Relaxed structures from a DFT study of interstitial H in amorphous In-Ge oxide (In:Ge = 5:1)

They can include metastable forms and reference structures, such as a clean host or a free molecule. Learned potentials proposed many of the starting structures, and made any amorphous part.

A periodic cell (Ge10HIn50O95, charge +1), relaxed in HSE06:
156
Lattice="12.6994 0 0 0 12.6994 0 0 0 12.6994" pbc="T T T"
O 5.222 10.958 0.016
In 6.123 3.313 0.136
In 9.297 2.973 0.264
O 4.133 4.007 0.445
In 8.928 9.303 0.368
In 0.094 10.505 0.443
O 0.451 8.428 0.545
O 12.472 12.652 0.687
O 7.313 0.02 0.836
O 6.845 5.491 0.938
O 12.391 5.902 0.918
O 9.5 7.1 0.864
In 3.314 1.903 1.003
In 3.368 11.142 1.143
O 3.359 9.116 1.18
Ge 6.415 11.301 1.232
In 12.361 3.897 1.365
O 1.676 3.228 1.494
O 7.633 2.699 1.612
In 11.427 7.606 1.612
O 10.675 9.629 1.724
O 7.462 9.969 1.728
O 10.111 4.264 1.767
Ge 11.451 0.446 1.996
O 9.945 12.277 2.003
O 11.321 2.145 2.087
In 8.586 5.605 2.104
In 5.312 6.691 2.083
In 3.009 4.679 2.158
O 1.339 10.465 2.224
O 2.942 0.138 2.29
O 3.077 6.707 2.494
In 1.836 8.39 2.487
In 8.24 0.715 2.568
O 4.699 2.305 2.584
O 5.43 11.467 2.687
O 4.979 4.916 3.235
O 5.31 8.401 3.232
O 7.487 6.833 3.33
O 12.653 7.755 3.326
In 6.443 3.293 3.392
O 12.176 12.384 3.422
In 10.188 10.802 3.52
In 1.563 11.927 3.612
In 4.761 0.621 3.732
In 10.216 3.275 3.733
O 12.245 4.093 3.761
In 6.726 9.856 3.752
O 8.296 4.208 3.91
O 10.095 7.054 3.905
O 8.173 11.43 3.892
O 6.806 1.187 4.074
O 9.647 1.314 4.163
O 2.375 4.228 4.197
Ge 8.466 7.18 4.708
Ge 11.538 7.807 4.656
O 2.329 9.079 4.698
Ge 0.873 3.548 4.76
O 0.883 1.781 4.88
In 4.16 8.201 4.903
O 10.954 9.426 4.931
O 3.726 11.993 4.92
In 4.156 4.554 5.223
O 7.955 8.772 5.211
In 11.869 0.569 5.385
In 8.317 0.132 5.504
O 6.12 3.673 5.534
O 5.418 9.91 5.541
O 3.947 1.907 5.567
O 0.958 11.918 5.605
O 10.386 11.889 5.613
O 10.188 3.6 5.867
O 4.539 6.521 5.921
O 8.688 6.138 6.085
O 12.036 6.935 6.05
In 8.137 4.025 6.173
In 2.385 0.734 6.27
O 0.648 4.174 6.407
In 1.562 9.946 6.443
Ge 4.684 11.348 6.381
In 11.426 4.999 6.579
O 5.86 0 6.665
O 7.993 1.807 6.84
In 5.633 2.098 6.799
In 10.489 10.273 6.929
O 8.215 11.131 6.884
In 7.009 9.362 7.171
O 3.039 11.38 7.194
O 11.626 1.31 7.346
O 3.944 4.274 7.295
O 12.504 9.466 7.284
In 5.367 5.904 7.782
O 6.748 7.478 7.825
O 1.633 1.763 7.875
O 7.145 4.734 8.015
O 2.721 8.729 8.048
O 5.347 10.618 7.955
O 9.812 8.592 8.099
In 9.662 1.681 8.247
In 2.058 4.133 8.172
In 8.677 6.714 8.178
O 10.725 5.944 8.25
In 11.992 7.604 8.258
O 1.299 6.272 8.462
In 7.088 12.019 8.462
Ge 0.047 1.716 8.716
O 5.262 2.205 8.879
O 9.504 3.628 8.885
O 11 10.979 8.934
H 4.571 2.895 8.978
Ge 2.542 7.322 9.094
In 3.491 10.454 9.079
O 7.548 9.99 9.214
O 0.312 3.456 9.26
O 8.676 0.293 9.361
O 4.037 6.401 9.368
O 1.383 11.016 9.617
O 11.186 1.767 9.763
Ge 12.449 10.376 9.81
O 3.098 3.534 9.992
In 7.803 4.094 10.001
O 12.468 8.652 9.962
In 9.469 9.907 9.956
O 3.451 12.407 9.958
O 0.611 0.707 10.176
In 11.149 4.005 10.236
O 8.231 6.325 10.236
O 6.294 12.328 10.4
O 4.56 9.417 10.474
In 4.817 1.075 10.604
O 11.726 5.985 10.734
O 2.186 7.752 10.786
Ge 1.957 12.443 10.876
O 5.997 4.71 11.021
In 6.425 10.172 10.995
In 1.47 3.156 11.311
In 3.878 5.101 11.256
O 11.919 11.14 11.343
In 8.101 0.336 11.444
O 7.58 2.49 11.447
O 10.075 8.638 11.438
In 9.918 6.577 11.511
In 11.657 0.734 11.559
O 9.51 4.456 11.569
O 8.449 10.913 11.646
In 6.681 6.58 11.762
In 0.585 6.753 11.837
O 2.342 1.281 11.888
O 1.879 5.14 11.852
O 12.198 2.982 12.039
In 3.692 8.479 12.024
O 7.12 8.512 12.086
O 2.008 11.268 12.211
O 9.827 1.089 12.392
O 5.034 1.538 12.52
O 4.694 6.765 12.544

A periodic cell (Ge10HIn50O95, charge +1), relaxed in r2SCAN:
156
Lattice="12.6994 0 0 0 12.6994 0 0 0 12.6994" pbc="T T T"
In 6.148 3.375 0.139
O 5.141 10.888 0.131
In 9.351 3.055 0.242
In 8.903 9.336 0.397
O 4.145 4.084 0.515
In 12.681 10.497 0.489
O 0.453 8.436 0.555
O 12.452 12.667 0.692
O 7.156 0.034 0.935
O 12.433 5.909 0.861
O 9.497 7.147 0.858
In 3.375 1.894 1.018
O 6.859 5.522 0.954
O 3.35 9.089 1.235
In 3.242 11.135 1.165
Ge 6.351 11.25 1.334
O 1.681 3.282 1.392
In 12.345 3.925 1.39
O 7.684 2.734 1.602
In 11.437 7.586 1.606
O 10.733 9.655 1.719
O 10.144 4.32 1.788
O 7.431 9.929 1.794
Ge 11.447 0.458 2.019
O 9.936 12.274 2.011
In 8.603 5.661 2.145
In 5.299 6.691 2.075
O 11.346 2.163 2.155
In 3.004 4.688 2.223
O 2.924 0.164 2.262
O 1.295 10.477 2.252
In 8.278 0.73 2.542
In 1.81 8.397 2.509
O 4.711 2.275 2.643
O 3.085 6.719 2.664
O 5.418 11.401 2.832
O 4.992 4.905 3.282
O 12.681 7.623 3.313
O 5.295 8.347 3.297
In 6.486 3.328 3.367
O 7.511 6.91 3.378
O 12.143 12.345 3.435
In 10.223 10.789 3.556
In 1.544 11.938 3.67
In 4.817 0.557 3.777
In 10.218 3.284 3.761
O 12.231 4.163 3.816
In 6.696 9.816 3.842
O 8.323 4.259 3.935
O 10.115 7.097 3.928
O 8.182 11.404 3.882
O 6.923 1.297 4.029
O 2.349 4.2 4.233
O 9.804 1.279 4.265
Ge 11.607 7.776 4.67
O 2.261 9.012 4.717
Ge 0.834 3.557 4.818
Ge 8.494 7.248 4.76
O 3.432 12.034 4.819
O 0.818 1.787 4.902
In 4.045 7.992 4.877
O 11.151 9.438 4.937
In 4.157 4.312 5.257
O 8.024 8.857 5.293
In 11.733 0.595 5.377
In 8.317 0.075 5.493
O 6.149 3.639 5.57
O 5.247 9.771 5.596
O 3.882 2.034 5.652
O 10.335 11.786 5.653
O 0.805 11.914 5.686
O 5.738 12.57 5.818
O 10.186 3.589 5.895
O 4.359 6.315 5.994
O 8.726 6.172 6.12
O 12.067 6.945 6.107
In 8.152 4.039 6.242
Ge 4.561 11.307 6.237
In 2.287 0.751 6.278
In 1.509 9.939 6.441
O 0.641 4.19 6.475
In 5.794 1.852 6.601
In 11.387 5.033 6.574
O 8.034 1.765 6.815
In 10.617 10.214 6.959
O 8.035 11.369 7.035
O 2.975 11.382 7.153
In 6.967 9.567 7.257
O 11.582 1.28 7.39
O 3.924 4.211 7.527
O 12.552 9.402 7.455
In 5.405 6.029 7.795
O 6.726 7.617 7.756
O 1.595 1.797 7.919
O 5.323 10.946 7.907
O 7.115 4.815 8.023
O 2.786 8.744 8.042
H 4.268 3.482 8.073
In 8.655 6.841 8.176
O 9.815 8.653 8.153
In 9.611 1.603 8.319
In 1.937 4.135 8.307
O 10.675 5.925 8.284
In 11.996 7.535 8.425
O 1.319 6.28 8.521
O 5.693 1.461 8.59
In 6.928 12.29 8.647
Ge 0 1.69 8.762
O 9.456 3.607 8.841
O 11.033 11.039 8.927
Ge 2.585 7.36 9.114
In 3.494 10.547 9.067
O 7.475 10.093 9.286
O 0.277 3.442 9.354
O 4.048 6.376 9.378
O 8.726 0.212 9.542
O 1.363 11.046 9.605
O 11.136 1.791 9.811
Ge 12.446 10.373 9.828
In 7.806 4.16 9.992
In 9.412 10.169 10.001
O 3.408 12.47 9.991
O 3.198 3.286 10.09
O 12.489 8.654 10.093
O 0.574 0.731 10.239
In 11.111 4.063 10.217
O 8.184 6.4 10.212
In 4.66 1.373 10.399
O 4.566 9.446 10.428
O 6.183 12.4 10.629
O 11.717 6.084 10.656
O 2.233 7.794 10.8
Ge 1.925 12.434 10.925
O 5.984 4.746 11.011
In 6.379 10.275 11.074
In 3.872 5.062 11.272
In 1.426 3.084 11.446
O 10.016 8.747 11.404
O 11.845 11.147 11.351
O 7.631 2.585 11.468
O 9.506 4.567 11.547
In 9.901 6.691 11.463
In 7.966 0.412 11.583
In 11.555 0.694 11.573
O 1.831 5.13 11.614
In 6.651 6.634 11.762
In 0.595 6.815 11.79
O 8.416 10.987 11.77
O 2.257 1.213 12.016
In 3.73 8.561 12.043
O 12.094 3.014 12.083
O 7.058 8.563 12.137
O 1.94 11.181 12.196
O 5.005 1.685 12.377
O 9.766 1.101 12.505
O 4.657 6.782 12.564

A periodic cell (Ge10HIn50O95, charge +1), relaxed in HSE06:
156
Lattice="12.6994 0 0 0 12.6994 0 0 0 12.6994" pbc="T T T"
In 6.157 3.376 0.115
O 5.143 10.904 0.158
In 9.323 3.054 0.275
In 8.9 9.331 0.346
O 4.169 4.072 0.531
O 0.431 8.416 0.519
In 12.671 10.48 0.528
O 12.42 12.647 0.705
O 9.529 7.154 0.801
O 7.166 0.032 0.936
O 12.43 5.876 0.876
In 3.394 1.869 1.016
O 6.856 5.542 0.954
In 3.227 11.119 1.13
O 3.333 9.091 1.217
Ge 6.367 11.253 1.34
O 1.693 3.245 1.405
In 12.354 3.904 1.423
O 7.651 2.73 1.597
In 11.446 7.585 1.576
O 10.72 9.656 1.7
O 10.122 4.318 1.81
O 7.449 9.935 1.78
Ge 11.452 0.472 2.043
O 11.305 2.171 2.135
In 8.607 5.677 2.106
In 5.26 6.658 2.073
O 9.945 12.296 2.06
O 2.93 0.133 2.217
In 2.999 4.638 2.241
O 1.293 10.451 2.271
In 8.268 0.715 2.542
O 3.063 6.67 2.513
In 1.844 8.376 2.527
O 4.695 2.236 2.676
O 5.453 11.398 2.842
O 4.964 4.881 3.291
O 12.684 7.644 3.269
O 5.295 8.301 3.311
In 6.463 3.315 3.368
O 7.541 6.896 3.351
O 12.184 12.394 3.442
In 10.186 10.768 3.556
In 1.554 11.949 3.648
In 4.835 0.522 3.781
In 10.204 3.298 3.781
O 12.228 4.124 3.812
In 6.69 9.81 3.821
O 8.296 4.234 3.932
O 10.132 7.067 3.939
O 8.183 11.422 3.889
O 6.95 1.297 4.027
O 9.852 1.298 4.319
O 2.319 4.223 4.274
Ge 11.63 7.752 4.64
Ge 8.503 7.252 4.734
O 2.297 8.958 4.724
O 3.391 12.082 4.813
Ge 0.811 3.566 4.859
O 11.145 9.405 4.899
O 0.8 1.802 4.954
In 4.123 8.044 4.96
O 8.019 8.864 5.218
In 4.137 4.326 5.281
In 11.733 0.578 5.401
In 8.344 0.13 5.487
O 6.116 3.632 5.567
O 5.252 9.815 5.555
O 10.345 11.753 5.649
O 3.84 2.094 5.744
O 0.804 11.903 5.677
O 5.666 12.626 5.801
O 10.154 3.657 5.903
O 4.396 6.324 6.005
O 12.165 6.88 6.019
O 8.669 6.195 6.11
In 8.11 4.066 6.2
In 2.282 0.756 6.266
Ge 4.584 11.308 6.262
In 1.522 9.954 6.388
O 0.585 4.183 6.517
In 5.768 1.872 6.625
In 11.335 5.07 6.617
O 8.031 1.834 6.822
In 10.678 10.177 6.925
O 7.939 11.512 7.021
O 2.974 11.345 7.127
In 7.192 9.586 7.293
O 11.552 1.269 7.42
O 12.573 9.31 7.351
O 3.91 4.254 7.561
In 5.443 6.049 7.799
O 6.708 7.659 7.762
O 1.563 1.756 7.93
O 9.346 8.922 7.918
O 5.315 10.95 7.901
O 7.13 4.811 8.025
H 4.286 3.54 8.097
O 2.792 8.714 8.071
O 10.685 6.195 8.209
In 8.646 6.906 8.155
In 9.59 1.666 8.338
In 1.936 4.03 8.302
In 12.306 7.458 8.354
O 1.418 6.243 8.523
O 5.659 1.468 8.601
In 6.88 12.326 8.667
Ge 12.675 1.656 8.788
O 9.558 3.675 8.898
O 11.056 10.932 8.922
In 3.499 10.533 9.046
Ge 2.668 7.335 9.145
O 7.405 10.211 9.325
O 0.29 3.393 9.393
O 4.13 6.386 9.417
O 8.702 0.258 9.533
O 1.348 10.989 9.631
O 11.127 1.757 9.845
Ge 12.437 10.326 9.889
In 7.855 4.199 9.999
In 9.352 10.231 9.966
O 3.383 12.449 9.978
O 3.213 3.269 10.097
O 12.475 8.602 10.051
O 0.539 0.664 10.241
O 8.21 6.406 10.194
In 4.622 1.358 10.403
In 11.152 3.976 10.358
O 4.52 9.482 10.474
O 11.756 6.005 10.664
O 6.167 12.436 10.656
O 2.234 7.739 10.812
Ge 1.908 12.403 10.915
O 6.019 4.76 11.022
In 6.338 10.308 11.099
In 3.906 5.04 11.289
O 9.95 8.751 11.303
In 9.947 6.7 11.394
O 11.83 11.103 11.384
O 7.651 2.608 11.46
In 1.46 3.066 11.464
In 7.963 0.431 11.575
In 11.543 0.658 11.598
O 9.519 4.578 11.597
O 1.871 5.095 11.636
In 6.673 6.644 11.769
In 0.615 6.745 11.822
O 8.413 11.009 11.771
O 2.271 1.197 11.989
In 3.718 8.517 12.047
O 12.138 2.987 12.112
O 7.052 8.579 12.108
O 1.903 11.187 12.207
O 4.998 1.704 12.364
O 9.759 1.117 12.502
O 4.68 6.773 12.548

A periodic cell (Ge10HIn50O95, charge +1), relaxed in r2SCAN:
156
Lattice="12.6994 0 0 0 12.6994 0 0 0 12.6994" pbc="T T T"
O 5.187 10.821 0.03
In 6.151 3.236 0.116
In 9.764 3.004 0.331
In 0.241 10.591 0.336
O 4.146 4.04 0.495
In 8.903 9.272 0.457
O 12.381 12.659 0.513
O 0.389 8.546 0.591
O 7.214 0 0.819
O 12.344 6.067 0.849
O 9.427 7.078 0.918
In 3.288 1.981 1.049
O 6.815 5.483 0.991
O 3.274 9.155 1.154
In 3.387 11.201 1.222
O 1.627 3.387 1.342
Ge 6.355 11.258 1.253
O 7.822 2.736 1.44
In 12.354 4.13 1.52
In 11.362 7.665 1.678
O 7.386 9.931 1.771
Ge 11.442 0.449 1.895
O 11.224 2.168 1.946
O 10.206 4.417 1.898
O 10.502 9.568 1.92
O 9.937 12.258 1.967
In 3.002 4.809 2.132
In 5.347 6.728 2.093
O 2.846 0.26 2.219
In 8.542 5.606 2.166
O 1.34 10.552 2.224
In 8.301 0.763 2.433
In 1.773 8.462 2.491
O 4.759 2.286 2.583
O 3.069 6.805 2.685
O 5.324 11.482 2.679
O 4.975 4.946 3.247
O 5.271 8.422 3.243
In 6.46 3.327 3.341
O 12.181 12.45 3.346
O 7.492 6.902 3.403
O 12.654 7.699 3.371
In 10.173 10.82 3.603
In 1.557 11.997 3.654
In 4.825 0.633 3.822
In 10.202 3.288 3.761
O 12.261 4.109 3.782
In 6.71 9.821 3.812
O 6.95 1.284 3.906
O 8.28 4.221 3.912
O 8.127 11.418 3.87
O 10.121 7.074 4.027
O 2.372 4.201 4.124
O 9.806 1.298 4.202
Ge 11.588 7.82 4.742
O 2.224 9.075 4.727
Ge 0.9 3.539 4.778
Ge 8.476 7.2 4.797
In 4.023 8.083 4.841
O 3.492 11.979 4.758
O 0.832 1.776 4.868
O 11.123 9.467 5.068
In 4.132 4.465 5.222
In 11.719 0.635 5.319
O 8.009 8.818 5.31
In 8.197 0.14 5.441
O 3.787 1.961 5.519
O 6.107 3.59 5.516
O 5.293 9.825 5.542
O 10.322 11.847 5.595
O 0.816 11.924 5.663
O 5.757 0.013 5.883
O 10.2 3.605 5.867
O 4.399 6.437 5.952
O 8.662 6.098 6.14
In 8.123 3.943 6.25
O 12.09 6.976 6.173
Ge 4.629 11.373 6.195
In 2.26 0.735 6.283
O 0.715 4.191 6.418
In 1.541 9.989 6.475
In 11.467 4.994 6.551
O 8.093 1.752 6.804
In 5.42 2.121 6.827
O 8.148 11.216 6.924
In 10.392 10.285 6.981
O 3.055 11.449 7.146
In 6.945 9.437 7.226
O 11.656 1.319 7.359
O 4.019 4.108 7.358
O 12.615 9.573 7.655
In 5.332 5.894 7.781
O 6.696 7.5 7.799
O 1.657 1.826 7.938
O 5.422 10.908 7.854
O 7.067 4.703 8.024
O 2.836 8.775 7.997
In 9.674 1.595 8.24
In 8.633 6.724 8.201
O 9.909 8.517 8.154
In 2.122 4.081 8.28
O 10.695 5.787 8.284
In 11.98 7.447 8.414
O 1.314 6.312 8.533
In 7.1 12.192 8.523
O 5.815 1.274 8.579
Ge 0.045 1.767 8.753
O 9.384 3.558 8.822
O 10.969 11.015 8.928
In 3.633 10.559 9.03
Ge 2.583 7.403 9.093
O 7.621 9.96 9.216
O 0.269 3.523 9.297
O 4.008 6.362 9.376
O 8.84 0.179 9.471
Ge 12.537 10.258 9.524
O 1.494 10.965 9.567
O 11.178 1.825 9.799
In 7.701 4.001 9.975
In 9.537 9.885 10.043
O 3.508 12.544 9.97
O 0.536 0.604 10.114
In 11.013 4.098 10.107
O 12.474 8.58 10.065
O 2.937 3.53 10.224
O 8.208 6.316 10.234
O 4.66 9.382 10.354
In 5.14 1.15 10.507
O 6.353 12.157 10.536
O 11.67 6.047 10.692
Ge 1.948 12.406 10.739
O 2.245 7.934 10.759
In 6.51 10.105 11.001
O 7.14 2.261 11.119
O 5.959 4.697 11.058
H 2.81 1.939 11.185
O 11.988 10.987 11.186
In 11.408 0.324 11.273
In 3.851 5.144 11.317
In 8.073 0.292 11.501
In 1.189 3.526 11.518
O 10.107 8.59 11.539
O 9.326 4.381 11.553
In 9.862 6.531 11.587
In 0.509 7.032 11.741
O 8.552 10.873 11.727
O 2.196 1.49 11.811
In 6.682 6.541 11.787
O 1.869 5.446 11.941
In 3.795 8.591 12.012
O 11.929 3.349 12.149
O 7.123 8.47 12.144
O 2.069 11.408 12.193
O 9.806 1.074 12.324
O 4.874 1.54 12.469
O 4.69 6.812 12.587

A periodic cell (Ge10HIn50O95, charge +1), relaxed in HSE06:
156
Lattice="12.6994 0 0 0 12.6994 0 0 0 12.6994" pbc="T T T"
In 6.102 3.206 0.078
O 5.205 10.865 0.058
In 0.249 10.58 0.299
In 9.705 2.992 0.366
In 8.884 9.259 0.428
O 4.152 4.036 0.538
O 0.358 8.53 0.546
O 12.368 12.635 0.516
O 7.24 0.012 0.818
O 9.473 7.061 0.889
O 6.87 5.553 0.966
O 12.459 6.045 0.962
O 3.218 9.178 1.127
In 3.288 2.008 1.238
In 3.385 11.211 1.157
Ge 6.377 11.277 1.278
O 7.758 2.743 1.406
O 1.674 3.364 1.546
In 12.398 4.065 1.457
In 11.379 7.661 1.635
O 7.401 9.938 1.762
Ge 11.487 0.464 1.917
O 11.228 2.172 1.87
O 10.222 4.41 1.877
O 10.452 9.532 1.908
O 9.983 12.274 2.001
In 2.969 4.899 2.116
In 5.442 6.735 2.084
O 2.826 0.201 2.18
In 8.579 5.616 2.158
O 1.277 10.535 2.218
In 8.333 0.753 2.435
In 1.722 8.484 2.491
O 4.81 2.204 2.666
O 3.027 6.859 2.749
O 5.398 11.501 2.726
O 4.979 4.964 3.162
O 5.293 8.433 3.188
In 6.481 3.32 3.317
O 12.279 12.535 3.344
O 7.476 6.839 3.411
O 12.573 7.757 3.371
In 10.147 10.791 3.581
In 1.612 11.958 3.653
In 10.25 3.327 3.766
O 12.301 4.077 3.753
In 6.68 9.861 3.819
O 7.061 1.316 3.924
O 8.299 4.207 3.875
O 8.149 11.401 3.875
In 4.955 0.632 3.998
O 10.053 6.997 4.138
O 9.906 1.345 4.179
O 2.42 4.234 4.163
Ge 11.513 7.825 4.741
In 4 8.105 4.748
O 2.205 9.094 4.725
Ge 0.934 3.56 4.769
Ge 8.392 7.143 4.843
O 3.524 11.954 4.75
O 0.892 1.812 4.923
In 4.192 4.631 5.139
O 11.005 9.451 5.064
In 11.76 0.655 5.298
O 7.916 8.76 5.326
In 8.211 0.124 5.447
O 6.081 3.644 5.441
O 10.347 11.875 5.547
O 5.261 9.737 5.552
O 3.939 1.837 5.689
O 0.862 11.945 5.653
O 5.898 12.483 5.775
O 10.191 3.716 5.85
O 4.509 6.535 5.919
In 8.101 3.899 6.195
O 8.472 6.058 6.219
O 12.096 7.005 6.151
Ge 4.652 11.313 6.17
In 2.313 0.732 6.305
O 0.702 4.239 6.399
In 1.552 10.021 6.468
In 11.479 5.029 6.592
O 8.177 1.761 6.767
O 8.193 11.174 6.938
In 10.357 10.357 6.964
In 5.335 2.559 7.095
O 3.087 11.421 7.133
In 6.935 9.402 7.237
O 11.635 1.328 7.342
O 3.924 4.236 7.261
O 12.609 9.631 7.614
In 5.338 5.937 7.785
O 5.427 10.861 7.848
O 1.63 1.833 7.918
O 6.747 7.462 7.898
O 6.726 4.304 8.001
O 9.918 8.585 8.12
O 2.79 8.796 8.066
In 9.666 1.633 8.24
In 2.045 4.143 8.213
In 8.738 6.831 8.222
O 10.728 5.904 8.282
In 12.025 7.552 8.329
O 5.731 1.213 8.506
O 1.318 6.331 8.503
In 7.067 12.189 8.466
Ge 0.026 1.767 8.716
O 9.386 3.613 8.84
O 10.95 11.031 8.916
In 3.619 10.578 9.031
Ge 2.575 7.399 9.114
O 0.222 3.522 9.247
O 7.599 9.935 9.221
O 8.77 0.22 9.421
O 4.029 6.403 9.375
Ge 12.516 10.297 9.512
O 1.452 11.04 9.529
O 11.163 1.806 9.78
In 7.667 3.98 9.95
O 12.479 8.615 10.018
In 9.515 9.929 10.023
O 3.495 12.542 9.983
O 2.946 3.627 10.08
O 0.557 0.702 10.155
In 11.02 4.046 10.186
O 8.182 6.237 10.179
O 4.6 9.423 10.405
In 5.153 1.119 10.46
O 6.352 12.141 10.505
Ge 1.933 12.432 10.737
O 11.651 5.991 10.785
O 2.218 7.814 10.806
In 6.483 10.101 10.996
O 7.08 2.238 11.091
O 5.949 4.688 11.076
O 11.982 11.029 11.169
In 11.442 0.381 11.316
In 3.837 5.122 11.318
In 1.276 3.375 11.363
In 8.07 0.276 11.464
In 9.821 6.518 11.548
O 10.02 8.569 11.469
O 9.326 4.35 11.571
H 3.131 1.636 11.712
O 8.532 10.871 11.713
In 6.658 6.535 11.764
In 0.528 6.893 11.803
O 2.187 1.446 11.906
O 1.868 5.291 12.001
In 3.755 8.552 12.019
O 12.039 3.284 12.103
O 7.103 8.455 12.114
O 2.056 11.376 12.148
O 9.779 1.098 12.283
O 4.707 1.605 12.378
O 4.673 6.795 12.587

A periodic cell (Ge10HIn50O95, charge -1), relaxed in r2SCAN:
156
Lattice="12.6994 0 0 0 12.6994 0 0 0 12.6994" pbc="T T T"
In 6.201 3.204 0.054
O 5.238 10.82 0.081
In 9.684 2.983 0.314
In 0.259 10.554 0.262
O 4.188 3.893 0.389
In 8.876 9.257 0.397
O 12.44 12.645 0.495
O 0.342 8.489 0.571
O 9.443 7.061 0.841
O 6.896 5.462 0.911
O 7.362 12.648 0.872
O 12.381 5.994 0.977
In 3.479 1.847 1.068
O 3.184 9.137 1.11
In 3.394 11.172 1.131
O 1.651 3.22 1.34
Ge 6.416 11.266 1.298
O 7.832 2.722 1.464
In 12.359 4.016 1.489
In 11.338 7.625 1.669
O 11.201 2.149 1.842
O 7.412 9.89 1.782
Ge 11.53 0.447 1.888
O 10.211 4.391 1.872
In 2.936 4.908 1.859
O 10.458 9.511 1.88
O 10.045 12.225 2.016
In 8.581 5.597 2.133
In 5.467 6.718 2.06
O 2.885 0.15 2.196
O 1.225 10.503 2.209
In 8.412 0.763 2.473
In 1.68 8.449 2.49
O 4.759 2.232 2.725
O 5.406 11.475 2.732
O 2.986 6.828 2.799
O 4.974 4.939 3.062
O 5.26 8.441 3.137
In 6.488 3.299 3.308
O 12.355 12.604 3.328
O 7.429 6.829 3.358
O 12.552 7.663 3.404
In 10.118 10.721 3.574
In 1.636 11.916 3.647
O 12.308 4.041 3.677
In 10.245 3.35 3.791
In 6.638 9.856 3.83
O 7.057 1.296 3.929
O 2.434 4.139 3.933
O 8.298 4.227 3.91
O 8.135 11.385 3.865
In 4.935 0.614 3.981
O 9.999 6.958 4.048
O 9.893 1.352 4.174
Ge 0.968 3.565 4.677
In 3.939 8.033 4.668
O 2.175 9.108 4.692
Ge 8.352 7.118 4.802
Ge 11.47 7.708 4.771
O 3.511 11.928 4.753
O 0.879 1.832 4.96
In 4.144 4.526 5.04
O 10.961 9.355 5.05
In 11.75 0.642 5.266
O 7.893 8.741 5.301
O 6.066 3.634 5.436
In 8.169 0.09 5.457
O 10.35 11.83 5.483
O 5.21 9.677 5.553
O 3.923 1.85 5.686
O 0.841 11.944 5.652
O 5.892 12.41 5.725
O 4.481 6.456 5.829
O 10.242 3.722 5.873
In 8.123 3.887 6.213
O 0.845 4.384 6.232
O 8.43 6.062 6.199
O 11.972 6.889 6.203
Ge 4.628 11.273 6.179
In 2.299 0.735 6.318
In 1.533 10.018 6.461
O 8.202 1.75 6.747
In 11.576 4.828 6.889
In 10.401 10.346 6.939
O 8.197 11.161 6.941
In 5.325 2.559 7.136
O 3.057 11.436 7.136
O 3.885 4.219 7.247
In 6.909 9.401 7.231
O 11.603 1.184 7.335
O 12.548 9.615 7.537
In 5.309 5.91 7.708
O 1.623 1.899 7.926
O 6.702 7.459 7.895
O 5.387 10.83 7.854
O 6.733 4.315 7.968
In 1.953 4.198 8.137
O 9.883 8.628 8.13
O 2.755 8.816 8.059
In 8.714 6.858 8.195
In 9.639 1.597 8.265
In 11.993 7.581 8.334
O 10.661 5.942 8.387
O 1.262 6.386 8.399
O 5.818 1.154 8.451
In 7.049 12.171 8.501
Ge 12.679 1.797 8.647
O 12.542 3.658 8.631
O 9.395 3.616 8.769
O 10.97 11.089 8.886
Ge 2.539 7.389 9.074
In 3.537 10.608 9.067
O 7.56 9.96 9.226
O 4.002 6.391 9.31
O 8.812 0.144 9.459
Ge 12.525 10.352 9.515
O 1.409 11.138 9.487
O 11.169 1.848 9.774
In 7.701 4.029 9.911
H 4.453 2.878 10.047
O 12.526 8.667 9.998
In 9.504 10.024 10.005
O 3.512 12.533 9.963
O 0.598 0.834 10.173
O 2.348 4.086 10.173
In 11.085 4.075 10.168
O 8.221 6.268 10.166
O 4.577 9.412 10.39
In 5.023 1.259 10.476
O 6.303 12.231 10.533
O 11.789 6.02 10.772
O 2.235 7.712 10.802
Ge 2.019 12.632 10.86
O 5.966 4.755 11.001
In 6.441 10.165 11.002
O 7.339 2.357 11.156
O 11.924 11.033 11.177
In 11.483 0.412 11.3
In 3.855 5.119 11.258
O 10.032 8.609 11.424
In 8.034 0.319 11.493
O 9.424 4.412 11.544
In 9.914 6.554 11.492
In 6.709 6.551 11.74
O 8.504 10.888 11.714
In 1.431 3.262 11.826
In 0.622 6.815 11.914
O 2.349 1.368 11.951
In 3.774 8.51 12.012
O 12.063 3.295 12.063
O 7.079 8.485 12.102
O 2.082 11.325 12.104
O 9.813 1.06 12.304
O 2.111 5.435 12.514
O 5.14 1.365 12.594
O 4.723 6.774 12.611
